Computed values

formula	symmetry	method	remark	energy of mixing from InGa2AlO6 and InGa2ScO6 in the Cm structure [meV/atom]
In2Ga4ScAlO12	P1	HSE06	doubtful: it includes the strain energy of another functional's geometry	1.790